scandium monoselenide in #63 by r²SCAN → average DOS within approximately ±0.4 eV of the Fermi level 0.502 states/eV per atom
La12Ag2AuZn6Al3 in #12 by OFR2 → average DOS within approximately ±0.4 eV of the Fermi level 0.925 states/eV per atom
ZrNiGa in #189, Y_{Zr}, 1 in 9 by r²SCAN → average DOS within approximately ±0.4 eV of the Fermi level 0.414 states/eV per atom
L12 ScIr3 in Pm-3m, neutral Sc vacancy, 32-atom cell by GGA-PBEsol → average DOS within approximately ±0.4 eV of the Fermi level 0.931 states/eV per atom
La3Y5S8 in #166 by GGA-PBEsol → average DOS within approximately ±0.4 eV of the Fermi level 0.484 states/eV per atom
YTi2Co3 in #123, Sc_{Ti}, 1 in 8 by SOGGA → average DOS within approximately ±0.4 eV of the Fermi level 0.871 states/eV per atom, spin polarization ratio near the Fermi energy 1.52 %, total magnetic moment per cell 6.429 μB, highest spin moment of any atom 0.749 μB
ZrNb2VN4 in Pmm2, W substituting for Nb (site 1 of 2), 1 in 8 by HSE12s → average DOS within approximately ±0.4 eV of the Fermi level 0.263 states/eV per atom
Au5Sn in R32 by r²SCAN+SOC → average DOS within approximately ±0.4 eV of the Fermi level 0.278 states/eV per atom
VMoB2 in Pmc21 by GGA-PBEsol → average DOS within approximately ±0.4 eV of the Fermi level 0.468 states/eV per atom, VRH shear modulus G 211.0 GPa, E_Hill 516.1 GPa, ω_max(Γ) of the simulation cell 741.1 1/cm, energy relative to the composition-weighted average of VB and MoB in their Pnma forms -22.74 meV/atom, Hill-averaged Poisson ratio 0.223
Nb6Mo5Pt in #12, neutral Nb_{Mo} (site 3 of 3), 24-atom cell by r²SCAN+SOC → average DOS within approximately ±0.4 eV of the Fermi level 0.579 states/eV per atom
VMo7 in #123, Ta_{V}, 1 in 4 by GGA-PBEsol → average DOS within approximately ±0.4 eV of the Fermi level 0.559 states/eV per atom
Mn5Si3-type pentatitanium trisilicide, Al_{Si}, 1 in 18 by HISS → average DOS within approximately ±0.4 eV of the Fermi level 0.385 states/eV per atom
Mg2AgGeTe4 in #121 by HSE → average DOS within approximately ±0.4 eV of the Fermi level 0.296 states/eV per atom
W3MoO8 in #8, neutral V_{W} (site 1 of 3), 36-atom cell by HSEsol → average DOS within approximately ±0.4 eV of the Fermi level 0.095 states/eV per atom
L12 Pt3In in Pm-3m, As substituting for In, 1 in 8 by SOGGA11 → average DOS within approximately ±0.4 eV of the Fermi level 0.640 states/eV per atom
V11Ir in #71 by GGA-PBEsol → average DOS within approximately ±0.4 eV of the Fermi level 1.221 states/eV per atom
FeNiPt5 in #44 by r²SCAN → average DOS within approximately ±0.4 eV of the Fermi level 0.948 states/eV per atom, spin polarization ratio near the Fermi energy -30.27 %, highest spin moment of any atom 3.313 μB
Pt2B in P63/mmc, Ta substituting for Pt, 1 in 16 by BLYP → average DOS within approximately ±0.4 eV of the Fermi level 0.483 states/eV per atom
LiZr3 in #139 by GGA-PBEsol → average DOS within approximately ±0.4 eV of the Fermi level 1.019 states/eV per atom
MnGa5 in #140, Ge_{Ga} (9-fold site), 1 in 20 by GGA-PBEsol → average DOS within approximately ±0.4 eV of the Fermi level 0.591 states/eV per atom, spin polarization ratio near the Fermi energy -17.39 %, highest spin moment of any atom 1.455 μB
Sn4GeSi9 in #8 by optPBE-vdW → average DOS within approximately ±0.4 eV of the Fermi level 0.181 states/eV per atom
Y3Rh4In7 in #2, neutral In_{i}, 28-atom cell by vdW-DF-cx → average DOS within approximately ±0.4 eV of the Fermi level 0.515 states/eV per atom
Ti5Se8 in #12 by GGA-PBEsol → average DOS within approximately ±0.4 eV of the Fermi level 0.621 states/eV per atom
TaW4MoN6 in #156, neutral V_{W} (site 1 of 4), 48-atom cell by rev-vdW-DF2 → average DOS within approximately ±0.4 eV of the Fermi level 0.567 states/eV per atom
Ti2VCN2 in #107 by vdW-DF-cx → average DOS within approximately ±0.4 eV of the Fermi level 0.472 states/eV per atom
HfPt3Se8 in #164 by rev-vdW-DF2 → average DOS within approximately ±0.4 eV of the Fermi level 0.262 states/eV per atom
In3CuAl3Ge2 in #189 by HSE12s → average DOS within approximately ±0.4 eV of the Fermi level 0.344 states/eV per atom
Ca2Pt2Ga in #2 by AM05 → average DOS within approximately ±0.4 eV of the Fermi level 0.353 states/eV per atom
NbMoCo8Al2 in #156, neutral Mo_{Al} (next to 3 Al, 12 Co and 1 Mo), 36-atom cell by GGA-PBEsol → average DOS within approximately ±0.4 eV of the Fermi level 1.346 states/eV per atom, spin polarization ratio near the Fermi energy -5.71 %, highest spin moment of any atom 0.774 μB
Ti2In in P63/mmc, neutral O interstitial, 36-atom cell by GGA-PBEsol → average DOS within approximately ±0.4 eV of the Fermi level 1.178 states/eV per atom
HfRuGa5 in #123, neutral Ru_{Ga} (11-fold site), 28-atom cell by mBEEF → average DOS within approximately ±0.4 eV of the Fermi level 0.422 states/eV per atom
Pt3Al in #140 by SCAN → average DOS within approximately ±0.4 eV of the Fermi level 0.452 states/eV per atom